First-principles data

Formula; Symmetry; Case; Functional; Result; experiment
Ta2Cr3Si(11-20); P6_3/mmc, hexagonal; nonmagnetic calculation; r2SCAN; surface energy per unit area 3.3 J m⁻²; -
CuPaF6(01-12); R-3, rhombohedral; -; r2SCAN+rVV10; surface energy per unit area 0.3 J m⁻²; -
ZrNbSn(001); I4/mmm, tetragonal; -; RPBE; E_ads(C) from RPBE 3.07 eV; -
HfTiN2; P4/mmm, tetragonal; dilute limit of P doping; r2SCAN; "ΔH_sol(P on N site) 0.35 eV; heat of solution of phosphorus on the nitrogen sublattice at the solubility limit 2.30 eV; relaxation volume of P on the N site 11.5 Å³"; -
MgCdGe2P4; I-4; -; r2SCAN; "density 3.79 g cm⁻³; E_compound − E_competing phases 0 meV/atom; cohesive energy (E_coh) 3.30 eV atom⁻¹"; -
CeCoIn5; P4/mmm, tetragonal; -; r2SCAN; net spin moment 0.0 Bohr magnetons per atom; -
Zn3P2S8; P-4n2, tetragonal; element: S; r2SCAN, initial state alone; "site-averaged S 2p3/2 BE (initial-state approximation) 160.52 eV; range of initial-state S 2p3/2 binding energies across sites 0.53 eV"; -
Ag8Cd15Al8WO32; I-4, tetragonal; -; r2SCAN; B0 91 GPa; -
olivine-type Ca2SiS4; -; -; r2SCAN+rVV10; cell volume per atom 24 Å^3/atom; -
Li3Cu6Al; P2_1/m, monoclinic; -; PBEsol; net spin moment 0.0 Bohr magnetons per atom; -
Ga7Sn8MoF40; P-1, triclinic; -; r2SCAN; "shear modulus G 19 GPa; Young's modulus of elasticity 47 GPa"; -
Cs2NaGaF6; R-3m; -; r2SCAN+rVV10; "shear modulus G 22 GPa; Young's modulus of elasticity 56 GPa"; -
BaAg2SnS4; I222; -; HSE06; calculated energy gap 1.3 eV; band gap = 1.88 eV (orthorhombic, single crystal)
V3SiC2; P6_3/mmc, hexagonal; Co at an interstitial site (Co_i); r2SCAN; "binding energy for single-Co insertion -0.84 eV; lattice volume expansion due to a single cobalt interstitial 9.8 Å³; change in total magnetization of the cell upon insertion of one Co atom 1.4 μ_B"; -
Ti5N2; C2/c, monoclinic; -; r2SCAN; enthalpy of formation -1.2 eV atom⁻¹; -
SrCu2Sn2; C2/m, monoclinic; -; r2SCAN+rVV10; net spin moment 0.0 Bohr magnetons per atom; -